When an O vacancy near the interface of SiO2 on the polar faces of 4H-SiC (model 4) (5.1 Å into the amorphous SiO2 from interface 1, the Si face, (0001), of 4H-SiC against SiO2, total charge 0, reaction: Si-Si + a free H atom → Si• + H-Si, or a bridge of H) is calculated with DFT-r2SCAN (remark: one path at one site in one model; may include a change elsewhere in the stack; the start is hardly a minimum; only H's modes are counted; not checked against measurements), the zero-point correction to the forward barrier (with hydrogen) is -0.007 eV, the zero-point correction to the forward barrier (with deuterium) is -0.005 eV, the zero-point correction to the reverse barrier (with hydrogen) is -0.207 eV, the zero-point correction to the reverse barrier (with deuterium) is -0.147 eV, the zero-point correction to the reaction energy (with hydrogen) is 0.200 eV and the zero-point correction to the reaction energy (with deuterium) is 0.142 eV.